{"compound": "Fe7Rh", "space_group": "Im-3m", "method": "r²SCAN", "formation energy per atom [eV/atom]": -0.07}
{"compound": "Ba4Nb4O11", "space_group": "P4/mmm", "method": "r²SCAN", "formation energy per atom [eV/atom]": -2.94}
{"compound": "Sc5Bi4Se", "space_group": "I4/mmm", "method": "r²SCAN", "formation energy per atom [eV/atom]": -1.00}
{"compound": "Hf2Mo2C3", "space_group": "R-3m", "method": "r²SCAN", "formation energy per atom [eV/atom]": -0.64}
{"compound": "Li2Mg3Si2", "space_group": "R3m", "method": "LAK", "formation energy per atom [eV/atom]": -0.18}
{"compound": "SrCaSn", "space_group": "Pnma", "method": "r²SCAN+rVV10", "formation energy per atom [eV/atom]": -0.82}
{"compound": "VTe3", "space_group": "Cmcm", "method": "r²SCAN+rVV10", "formation energy per atom [eV/atom]": -0.25}
{"compound": "Li9V5Si2O16", "space_group": "P-1", "method": "r²SCAN+U", "formation energy per atom [eV/atom]": -2.56}